Calculated properties

formula  case  theory  remark  result
monoclinic (P21/c) phase of ZrO2 doped with Ce at 6.25% of cation sites in a planar arrangement filling adjacent cation layers in sequence, perpendicular to the polar phase's c axis  stress-free, Zr30Ce2O64 cell  r2SCAN+rVV10  -  mean Z* of Ce 5.54 e; mean Z* of Zr 5.33 e; mean Z* of O -2.67 e
amorphous oxide of In and Zn in the atomic ratio 1:2  hydroxyl's O at interstitial H (charge +1)  LAK ΔSCF on r2SCAN geometries  a learned potential made the glass; some sites aren't minima in HSE06; some sites include a lasting rearrangement of the glass  1-sigma scatter of the oxygen 1s core-electron binding energy shift (ΔCEBE) across 8 sites 0.42 eV
Al(CH3)2Br on Mo(321)  -  detailed balance with unit sticking on r2SCAN+rVV10//rev-vdW-DF2  the same calculation in rev-vdW-DF2 missed its lab check on binding energies; some starts fell apart, so it may be short-lived  log10 of the desorption rate constant in s⁻¹ at 200 °C -16.0; log10 of the desorption rate constant in s⁻¹ at 300 °C -10.0; log10 of the desorption rate constant in s⁻¹ at 400 °C -5.8
atomic H adsorbed on GaN(0001), with OH on three in four of the top Ga atoms and H2O on the rest  coverage 0.95 per nm²  r2SCAN+rVV10  a self-trapped state could be lower; the gap nearly closes, so it's sensitive to the cell and method; distant slab atoms move, so it may depend on the cell's size; the slab has an unscreened polarization field; the surface is metastable, as it has a lower form  adsorption energy contribution from nonlocal vdW correlation -0.06 eV; zero-point vibrational energy difference upon adsorption 0.31 eV; highest normal-mode wavenumber of the adsorbate in the harmonic approximation 2593 cm^-1
amorphous 4:2:3 indium-gallium-zinc oxide  O atom (of a hydroxyl; neighbours Zn at 2.03 Å (which has 4 O), Zn at 2.05 Å (5 O), In at 2.26 Å (5 O); H at 0.979 Å; 0.98 Å from the defect) at interstitial H (charge +1; as a hydroxyl; nearest metals Zn at 2.3 Å, Zn at 2.4 Å, Zn at 2.4 Å, In at 2.5 Å and Ga at 3.0 Å)  r2SCAN  such values missed their lab check; a learned potential made the glass  ¹⁷O quadrupolar coupling constant C_Q -5.24 MHz; EFG asymmetry parameter η 0.32
Ir(C2H4)2(acac)* → Ir(C2H4)2* + acac* on Ir(111)  acac: acetylacetonate  RPBE//rev-vdW-DF2  it probably has a faster way to split; DFT didn't follow the whole path; the reactant is unbound in this method, so this means little  activation energy from the adsorbed reactant 0.32 eV
free-standing Hf0.5Zr0.5O2 slab (parent phase: polar orthorhombic Pca21, orientation: (001), cation layers: 8)  polar axis c, Hf and Zr in alternate planes, with 1 × (F⁻ added on the positive face and O replaced by F on the negative face) per 26 Å² cell  r2SCAN+rVV10  not checked against measurements  average nearest-neighbour bond length in cation plane 7 starting from the polarisation's positive face 2.141 Å; average nearest-neighbour bond length in cation plane 8 starting from the polarisation's positive face 2.095 Å
amorphous oxide of In and Zn in the atomic ratio 1:3  O atom (neighbours Zn at 1.89 Å (which has 3 O), In at 2.09 Å (4 O), In at 2.13 Å (6 O); 3.0 Å from the defect) at an O vacancy holding one H (charge -1; as H on metal; the missing O was bonded to 1 In and 3 Zn; nearest metals Zn at 2.0 Å, Zn at 2.1 Å, Zn at 2.4 Å, In at 2.5 Å and Zn at 3.1 Å)  r2SCAN ΔSCF  not checked against measurements; a learned potential made the glass; it may ionize in a larger cell; metals trap two of the electrons, and in HSE06 such forms are almost never as stable as charge +1; includes a lasting rearrangement of the glass; without the cell's charged background, about 0.2 eV higher per unit of positive charge  ΔBE(O 1s) relative to the O mean in the defect-free film -0.66 eV
the gas-phase dissociative ionization e⁻ + CuH(vtms) → Cu(vtms)⁺ (rearranged) + H + 2 e⁻  vtms: vinyltrimethylsilane  r2SCAN-D4//ωB97X-D3(BJ)  not checked against measurements  minimum energy thermochemically required for the reaction at 0 K 9.15 eV
product complex of the gas-phase reaction Si(CH3)2(N(CH3)2)2 + cyclo[NHSiH2NHSiH2] → Si(CH3)2(N(CH3)2)(cyclo[NSiH2NHSiH2]) + HN(CH3)2  singlet; second reactant: a molecular model of a silazane ring of two Si; surface modeled: silicon nitride  ωB97M-V//ωB97X-D3(BJ)  not checked against measurements; a structure keeps a stray imaginary mode  relative enthalpy ΔH at 298 K (isolated reactants taken as zero) -67.2 kJ mol⁻¹
cyclo[CH(CH2CH3)CH2CH2CH2CH2] on Ni-terminated δ-Ni2Si(100) (axes b < a < c)  -  r2SCAN+rVV10//rev-vdW-DF2  the same calculation in rev-vdW-DF2 missed its lab check  adsorbate binding energy (negative = attractive) -1.04 eV; formation energy relative to CH4(g) and H2(g) 4.23 eV
wurtzite AlN with Mg on 18.8% of the cation sites and compensating vacancies on 6.25% of the N sites  stress-free, one quasi-random Al39Mg9N45 cell  r2SCAN+rVV10  -  mean Bader net atomic charge on aluminum 2.49 e; mean Bader net atomic charge on magnesium 1.67 e; mean Bader net atomic charge on nitrogen -2.49 e